When rutile iron dioxide is calculated with r2SCAN, the density is 4.94 g/cm³, the energy above competing phases is -11 meV/atom and the cohesive energy is 4.87 eV/atom.